DFT results

* Sb on the Si site at the (114)[1-10] symmetric tilt grain boundary in C11b MoSi2, area per solute atom of 0.81 nm²: GGA-PBEsol (remark: not checked against measurements; the fracture surfaces are metastable) Rice-Wang ΔW_sep per solute, most favorable free-surface site on either side of the fracture (< 0 embrittling) -2.03 eV
* θ-CuAl2 with W substituted on Al sites at the (112)[1-10] symmetric tilt grain boundary, area per solute atom of 0.83 nm²: r²SCAN (remark: not checked against measurements; the fracture surfaces are metastable) Rice-Wang embrittlement energy per solute atom, signed negative for embrittlers and positive for cohesion enhancers, solute not redistributed after cleavage 1.76 eV, change in the Griffith work of interfacial separation due to the solute (solute left at the site where cleavage finds it) 0.34 J m-2, free-surface segregation energy ΔE_seg^FS in CuAl2, relative to the solute on a substitutional bulk site, with the solute where cleavage leaves it (negative = segregation favored) 1.11 eV